DFT results

| compound | symmetry | system | functional | remark | hole mass (harmonic mean over directions) [m_e] |
|---|---|---|---|---|---|
| GaInCaTe4 | I-4, no. 82 | - | DFT-PBEsol | - | 0.488 |
| NbLi3O4 | I-42m, no. 121 | on the lattice of Li3VO4 | hybrid DFT (HSE06) | doubtful | 2.203 |
| MnCa2S3 | C2/m, no. 12 | at 2 GPa | DFT-PBEsol | doubtful | 0.954 |
| TiCl2 | Fmm2, no. 42 | +0.5% biaxial strain in the (010) plane | HSE06+D3 | doubtful | 0.653 |